DFT results

Ir<sub>Co</sub> in CoSn<sub>2</sub> (I4/mcm, tetragonal) (1 in every 8 substituted) was studied in OFR2, where its electronic DOS in a window of about ±0.4 eV centered on the Fermi energy equals 0.515 states/eV per atom.

NiSnSb (R-3m) was studied in MACE-MPA-0 (machine-learned potential), where its elastic stiffness coefficient c<sub>44</sub> equals 34.81 GPa and its isotropic Poisson ratio (VRH) equals 0.408.

Within HSE06, Ti<sub>4</sub>InGeN<sub>2</sub> (11-20) (P-6m2, hexagonal) (7.6-Å-thick slab) is found to have an electronic DOS in a window of about ±0.2 eV centered on the Fermi energy of 0.373 states/eV per atom.

Cd<sub>Au</sub> in TiAu<sub>4</sub>Zn<sub>3</sub> (P4/mmm, tetragonal) (1 in every 16 substituted) was studied in r²SCAN, where its electronic DOS in a window of about ±0.4 eV centered on the Fermi energy equals 0.485 states/eV per atom.

Cd substituting for Ga (site 2 of 2) in In3Ga2AsSb4 (C2) (1 in 6) was studied in LDA (remark: doubtful: it includes the strain energy of another functional's geometry), where its substitution energy equals 0.5 eV.

Within r²SCAN, Hg<sub>Zn</sub> in CaCu<sub>8</sub>Zn<sub>4</sub> (C2/m, monoclinic) (1 in every 8 substituted) is found to have a unit-cell edge length a of 9.890 Å, a lattice constant b of 8.552 Å, a c of 4.986 Å, an average distance from the impurity site to the 10 nearest atoms of 2.669 Å and a per-atom volume change ΔV/V<sub>0</sub> of 2.882 %.

ZrSe<sub>3</sub> (P2<sub>1</sub>/m, monoclinic) was studied in r2SCAN-L, where its electronic DOS in a window of about ±0.4 eV centered on the Fermi energy equals 0.075 states/eV per atom.

Ge<sub>2</sub>Si<sub>5</sub>C (I-4, tetragonal) was studied in r²SCAN, where its formation energy equals 0.1 eV/atom.

Within PBEsol+DMFT, Fe3Co2Si3 (Cmmm) is found to have a theoretical bandgap of 0.0 eV.

V<sub>Se</sub><sup>0</sup> (site 3 of 3) in MgPb<sub>4</sub>Se<sub>5</sub> (C2/m, monoclinic) (simulation box of 30 atoms) was studied in HSE06, where its mean outward NN displacement Δr around the defect equals 0.008 Å and its largest displacement of a host atom equals 0.290 Å.

HfSn<sub>2</sub>PtS<sub>8</sub> (P3m1, trigonal) was studied in LDA, where its theoretical largest eigenvalue gap in the neighborhood of the Fermi level equals 0.520 eV and its theoretical occupied-unoccupied gap equals 0.520 eV.

Within r²SCAN, Sc<sub>Cd</sub> in CdP<sub>2</sub> (Pna2<sub>1</sub>, orthorhombic) (1 in every 16 substituted) is found to have a total spin magnetic moment of the cell of 1 μB and a maximum local spin moment of 0.392 μB.

The (10-10) surface of ScZn2 (P63/mmc) (4.5 Å film) was studied in HSE06, where its work function equals 3.6 eV.

Within rev-vdW-DF2, Ag<sub>5</sub>Cu (P-3m1, trigonal) is found to have an electronic DOS in a window of about ±0.4 eV centered on the Fermi energy of 0.255 states/eV per atom.

Ga<sub>3</sub>Al<sub>2</sub>P<sub>4</sub>Sb (100) (Imm2, orthorhombic) (7.9-Å-thick slab) was studied in PBEsol, where its E<sub>vac</sub> − E<sub>CBM</sub> equals 4.3 eV.

Within TPSS, Ba<sub>2</sub>HgAsP (Cmc2<sub>1</sub>, orthorhombic) (remark: doubtful: it includes the strain energy of another functional's geometry) is found to have a formation energy of -0.9 eV/atom.